Computed values

[DFT-r2SCAN] SrLa₃Mn₄Sn₄ (Pm): calculated band-gap energy = 0.00 eV
[DFT-r2SCAN] Fe₃Ni (P4/mmm): formation energy from the elements = -0.02 eV/atom
[DFT-r2SCAN] cubic In₂Ge₂O₇, (110) facet: IP = 6.05 eV
[DFT-r2SCAN] RuAl₃ (I4/mmm): shear modulus G = 81 GPa, modulus of elasticity in tension = 209 GPa
[r²SCAN+U] MgNiO₂ (I4₁/amd): MFP above which phonons contribute half of κ_L at 300 K from the Boltzmann transport equation with r²SCAN+U = 414.0 nm, four-phonon scattering fraction for heat-carrying modes at 300 K from the Boltzmann transport equation with r2SCAN+U = 5.8 %
[r²SCAN+D4] Zr₄N₄SeBr₂ (R-3m): bulk modulus = 63 GPa
[HSE06 with spin-orbit coupling where it matters, at 300 K] Mg2ZnAs2 (Fdd2), carriers: both: density of states effective mass for electrons m_de with the HSE06 hybrid functional = 0.31 m₀, HSE06 density-of-states hole mass m_dh = 0.34 m₀
[r²SCAN+rVV10] TlCu₂TaTe₄ (Ama2): D_calc = 7.21 g cm⁻³, decomposition energy (negative if stable) = 39 meV atom⁻¹, cohesive energy E_c = 3.90 eV/atom
[DFT-r2SCAN] Be₇C₂N₂ (P-4m2): bulk modulus = 202 GPa
[r²SCAN+rVV10] InSI (Pnma): D_calc = 4.29 g cm⁻³, decomposition energy (negative if stable) = 93 meV atom⁻¹, cohesive energy E_c = 3.00 eV/atom [measured: InSI (tetragonal): density 4.11 g/cm³ (experimental density, not X-ray)]
[DFT-r2SCAN] Cd2TaNbO6 (P3): calculated Kane energy at the minimum direct band gap = 1.24 eV
[DFT-PBEsol] Ca₂Pd₆P (Fm-3m): D_calc = 8.18 g cm⁻³, DOS at the Fermi level = 0.67 per eV per atom